Computed values

## InAs (space group F-43m), 1/2[1-10](111) slip, in the shuffle set, under 3% compressive strain along the plane's normal, counting the work against that constant stress
r2SCAN results
remark: not checked against measurements
γ_usf, relaxed parallel as well as perpendicular to the slip plane: 724 mJ/m²
fractional slip displacement at the energy maximum, with lateral as well as normal relaxation: 0.5

## amorphous InGaZnO_x (In/Ga/Zn molar ratio 5/1/3), O atom (bonded to 1 Ga and 2 Zn; 2.67 Å from the defect) at an O vacancy holding two H (charge 0; as two H on metals; the missing O was bonded to 2 In and 1 Zn; nearest metals In at 2.1 Å, In at 2.1 Å, Zn at 2.2 Å, In at 3.2 Å and Zn at 3.2 Å)
HSE06 on r²SCAN geometries results
remark: such values missed their lab check; a learned potential made the glass
¹⁷O quadrupolar coupling constant C_Q: 5.35 MHz

## gas-phase reaction SiMe3(SH) → SiMe3 + SH
a collision-limit estimate on r²SCAN-D4//PBE0-D3(BJ) results
remark: not checked against measurements
maximum possible log10 k∞ at 200 °C, k∞ in s⁻¹: -24.2
maximum possible log10 k∞ at 300 °C, k∞ in s⁻¹: -17.0
maximum possible log10 k∞ at 400 °C, k∞ in s⁻¹: -11.9

## Cl-terminated Si(110), reaction GeH4(g) + Cl* → H* + GeH3Cl(g) (exchange with a surface group; the two bonds swap partners) at a surface Si atom, 1.25 nm² cell
r²SCAN+rVV10 results
remark: includes the strain of a crowded layer
transition-state interatomic distance of the H–Si bond made in the reaction: 1.61 Å
transition-state interatomic distance of the Ge–Cl bond made in the reaction: 2.42 Å
d(H–Ge) at the TS (bond cleaved): 2.02 Å
d(Si–Cl) at the TS (bond cleaved): 2.21 Å
lower bound on the imaginary vibrational wavenumber of the transition state: 245 cm^-1

## pristine Mo(110), MoO2Br2 adsorbed on a full inhibitor layer of acetic acid (bound by AcOH → C2H3O* + O* + ½ H2; 3.9 per nm²), less one molecule per cell,, 1.54 nm² cell
transition-state theory on rev-vdW-DF2//r²SCAN+rVV10 results
remark: not checked against measurements; with estimated vibrations
Arrhenius activation energy of molecular desorption at 400 °C: 2.52 eV
base-10 logarithm of the rate constant for desorption of the intact molecule in s⁻¹ at 250 °C: -6.1
base-10 logarithm of the rate constant for desorption of the intact molecule in s⁻¹ at 400 °C: -0.7
base-10 logarithm of the rate constant for desorption of the intact molecule in s⁻¹ at 550 °C: 2.7

## antipolar o-Hf0.5Zr0.5O2 (011) film (Pbca, freestanding, 8 cation layers thick), indexed on a 10.0 × 5.2 × 5.1 Å cell, Hf and Zr in alternate planes, bare
LDA on r²SCAN+rVV10 geometries results
remark: not checked against measurements
surface energy σ (mean of both faces): 2.0 J m-2
total energy relative to the bulk m-phase (P21/c): 589.9 meV per cation
energy of the parent bulk crystal relative to the bulk monoclinic (P21/c) phase: 26.8 meV per cation
magnitude of the vacuum-level offset between the two faces: 0.05 eV

## an isolated pair of neutral Ar and Ni atoms, lowest electronic state found, relative to the separate atoms
scalar-relativistic r²SCAN results
remark: not checked against measurements
E_int at R = 1.8 Å: 1.536 eV
E_int at R = 2 Å: 0.698 eV
E_int at R = 2.2 Å: 0.280 eV
E_int at R = 2.4 Å: 0.123 eV
E_int at R = 2.6 Å: 0.058 eV
E_int at R = 2.8 Å: 0.026 eV

## step from cyclo[CCH(O)CH2CH2CCHCHCH]* and O* (initial state) to cyclo[C(O)CCHCHCHCCH2CH2]* and OH* (final state) on the Rh(211) facet
harmonic transition-state theory on r²SCAN+rVV10//rev-vdW-DF2 results
remark: the same calculation in rev-vdW-DF2 missed its lab check on barriers; the slab's lower magnetic state isn't used
log10 of the forward rate constant in site⁻¹ s⁻¹ at 200 °C and unit coverages: 1.3
log10 of the forward rate constant in site⁻¹ s⁻¹ at 300 °C and unit coverages: 3.3
log10 of the forward rate constant in site⁻¹ s⁻¹ at 400 °C and unit coverages: 4.8
common logarithm of the rate constant of the back reaction in s⁻¹ per site, at 300 °C and unit coverages: -1.4

## polar orthorhombic (Pca21) ZrO2 with Er on 6.25% of the cation sites and compensating vacancies on 1.56% of the O sites, (001) film at 0% biaxial strain, one quasi-random Zr30Er2O63 cell
r2SCAN results
remark: not checked against measurements
⟨ε^S⟩, static relative permittivity: 25.9
static relative permittivity εr along the film normal at constant strain: 28.7
ε∞ (mean): 4.95
ε11^S (static, a = long axis): 21.6
strain-clamped static dielectric constant εbb: 27.3
polar-axis (c) static dielectric constant, strain-clamped: 28.7

## gaseous Rh(CO)2, name: dicarbonylrhodium
CCSD(T)//ωB97X-D3(BJ) results
remark: not checked against measurements; a ground state's spin is unsure
adiabatic ionisation potential (AIP): 7.78 eV

## amorphous SiO2 surface with 4.1 F atoms per nm², reaction BuSH → SBu* + H* (by S-H scission, opening one of the surface's Si-O bonds; BuSH = butanethiol), 1.45 nm² cell, gas at 10 Pa
transition-state theory on r²SCAN+rVV10 results
remark: this method missed its lab check on sticking probabilities; an unconfirmed saddle; one patch of a glass that a learned potential made; the slab has a lower form; with estimated vibrations
Ea(from adsorbed state, 250 °C) in the Arrhenius rate law: 1.63 eV
log10 of the prefactor of the reaction from the adsorbed state in s⁻¹ at 250 °C: 12.4
log10 of the first-order rate constant for reaction of the adsorbed species, in s⁻¹, at 250 °C: -3.3
log10 of the rate constant of the reverse reaction in s⁻¹ at 250 °C: 1.7
log₁₀ of the forward reaction rate per surface site (s⁻¹) at 250 °C, back reaction ignored: -10.7

## gas-phase reaction YCp2(OSiMe3) → YCp2 + OSiMe3
r²SCAN-D4//PBE0-D3(BJ) results
remark: not checked against measurements
BDE at 298 K: 537.1 kJ/mol

## [Ni(NH3)4(H2O)2]²⁺ in aqueous solution, octahedral, triplet
B3LYP-D4/C-PCM with no outer waters results
shortest bond length from Ni to ammonia: 2.108 Å
longest bond length from Ni to ammonia: 2.115 Å
length of the Ni–O(aqua) bond: 2.202 Å

## the reaction MoBr4* + SiCl3* → MoBr3* + SiBrCl3* on Mo/Si-terminated tetragonal MoSi2(110)
r²SCAN+rVV10//rev-vdW-DF2 results
remark: the same calculation in rev-vdW-DF2 missed its lab check; close to its periodic image, so may depend on the cell's size; a much lower path may exist
energy barrier measured from the isolated adsorbed reactants: 1.41 eV

## GaN(0001)-(2×2)-Ga_ad, clean surface, reaction N2H4(g) → N2H3* + H* (dissociative adsorption; N2H3 goes to the Ga rest atom and H to the Ga adatom) at an adatom and the nearest rest atom (bare Ga and bare Ga), 1.05 nm² cell
r²SCAN+rVV10 results
transition-state interatomic distance of the N–Ga bond made in the reaction: 1.93 Å
transition-state interatomic distance of the H–Ga bond made in the reaction: 1.94 Å
d(N–H) at the TS (bond cleaved): 1.64 Å
lower bound on the imaginary vibrational wavenumber of the transition state: 1032 cm^-1

## HfO2 (space group Pca21), C on O's site next to a vacancy of O, charge -1, spin 1/2, on the O site with 3 Hf at a mean 2.10 Å and the O site with 4 Hf at a mean 2.18 Å, about C1 symmetry, nucleus: O with 3 Hf at 2.03 to 2.15 Å, 3.24 Å from the atom with the most spin
PBEsol on HSE06 geometries results
remark: this charge is never the stable one; the electron may be partly the host's own
isotropic hyperfine interaction with the oxygen-17 nucleus: -14.2 MHz
¹⁷O dipolar hyperfine coupling T (A∥ = a_iso + 2T): -3.17 MHz
¹⁷O CQ: 1.27 MHz
local spin population from Voronoi analysis: 0.047 electrons

## Ta2N (space group P-3m1), r2SCAN structure
r²SCAN + Boltzmann transport with a constant mean free path results
remark: not checked against measurements
transverse ordinary magnetoresistance Δρ/ρ0 (three-axis mean, B × mean free path = 100 T·nm): 1.5 %
transverse ordinary magnetoresistance Δρ/ρ0 (three-axis mean, B × mean free path = 1000 T·nm): 32 %
ordinary (orbital) longitudinal magnetoresistance averaged over three axes at a field–mean-free-path product of 100 T nm: 0.66 %
ordinary (orbital) longitudinal magnetoresistance averaged over three axes at a field–mean-free-path product of 1000 T nm: 15 %

## α-Al2O3 (space group R-3c), Ca on Al's site, net spin 2 μB at charge +1 and 1 μB at charge 0
DD-r²SCAN results
remark: from an extrapolated curve; such barriers missed their lab check, and real ones can be far lower
classical hole capture barrier at charge 0 from the configuration coordinate diagram: 0.01 eV

## amorphous indium gallium oxide with an atomic In:Ga ratio of 1:5, O vacancy (charge +1; the missing O was bonded to 1 In and 2 Ga; nearest metals Ga at 1.9 Å, In at 2.2 Å, Ga at 2.4 Å, Ga at 3.4 Å and Ga at 3.7 Å)
r2SCAN results
remark: not checked against measurements; a learned potential made the glass; this form is never the stable one in HSE06
rms width of the whole ESR spectrum from In, Ga and H hyperfine coupling: 115.9 mT
standard deviation σ of the entire In, Ga and H hyperfine pattern in ESR after removing the nucleus with the largest contribution: 81.3 mT
spin participation ratio (as a fraction of a cell of about 180 atoms): 0.035

## amorphous Al2O3 on amorphous In3GaZn2O8, O atom (bonded to 1 Zn at 1.93 Å and 2 In at 2.02 to 2.10 Å; 6.3 Å into the amorphous In3GaZn2O8 from the interface) in a stack
HSE06 results
remark: one small model of the interface
ground-state IAO charge of O: -0.98 e

## gaseous Y(C5Me5)2(C6H8N) (C6H8N has SMILES Cc1ccc(C)[n-]1), from the crystal with space group P21/c, 4 formula units per primitive cell
rev-vdW-DF2 results
permanent dipole moment: 3.45 D
average Y-N bond distance: 2.280 Å
average Y-C bond distance: 2.665 Å

## bare W(110) versus amorphous Si3N4 with 4.3 NH2 and 4.3 NH per nm², initial uptake of tetrakis(dimethylamido)molybdenum after the inhibitor (dimethylamino)trimethylsilane (100 Pa; a layer with a one-molecule gap in each cell wherever it stays), precursor at 10 Pa
transition-state theory on optB88-vdW//r²SCAN+rVV10 (no better than guessing on published processes) results
remark: r2SCAN+rVV10 missed its lab check on sticking probabilities; first steps on ideal surfaces, not a film's selectivity; one patch of a glass that a learned potential made; the reference surface relaxed to a lower form; the slab has a lower form; this approach missed its lab check on selectivity; uptake on W(110) may be too high
log10 uptake rate on W(110) minus log10 uptake rate on Si3N4 at 150 °C: 3.6
log10 uptake rate on W(110) minus log10 uptake rate on Si3N4 at 250 °C: 4.2

## H_i defect in amorphous Ga-Zn oxide, cation ratio Ga:Zn = 1:5, charge -1, as a hydroxyl whose O is bonded to Zn at 1.95 Å, Zn at 2.06 Å, Zn at 2.17 Å, with the next O 1.73 Å from H
r2SCAN results
remark: a learned potential made the glass; this method's wavenumbers just missed their lab check
harmonic O–H stretch wavenumber: 3018 cm^-1
oxygen–hydrogen bond length: 1.000 Å
Bader net charge on hydrogen: 0.61 e

## pristine Cu(111) against a methylated amorphous SiO2 model of SiOCH bearing 2.8 Si-CH3 and 1.4 OH groups per nm², initial uptake of SiH2I2 with no inhibitor, precursor at 10 Pa
transition-state theory on optB88-vdW//r²SCAN+rVV10 (no better than guessing on published processes) results
remark: r2SCAN+rVV10 missed its lab check on sticking probabilities; first steps on ideal surfaces, not a film's selectivity; one patch of a glass that a learned potential made; the slab may have a lower form; this approach missed its lab check on selectivity; uptake on Cu(111) may be too high
log10 uptake rate on Cu(111) minus log10 uptake rate on SiOCH at 250 °C: 8.3
log10 uptake rate on Cu(111) minus log10 uptake rate on SiOCH at 400 °C: 7.7
log10 uptake rate on Cu(111) minus log10 uptake rate on SiOCH at 550 °C: 7.3